Simulation summary

r²SCAN+rVV10 run on a shorted capacitor of polar (Pca21) Hf0.5Zr0.5O2 (111) between Ir(111) electrodes, 6 cation planes thick, ordered alloy, fcc Ir strained to fit the film, abrupt single-domain model, polarization counted from cubic fluorite, with 1 O added for each outermost cation at its top interface, polarized toward the top interface, at the interface that the polarization points away from (remark: not checked against measurements) finished: number of contacts per unit area between film O and electrode Ir atoms = 8.8 per nm², closest O(film)···Ir(electrode) contact = 1.98 Å, average length of interfacial contacts between O atoms of the film and Ir atoms of the electrode = 2.14 Å, number of contacts per unit area between film Hf and electrode Ir atoms = 15.5 per nm², closest Hf(film)···Ir(electrode) contact = 3.02 Å, average length of interfacial contacts between Hf atoms of the film and Ir atoms of the electrode = 3.46 Å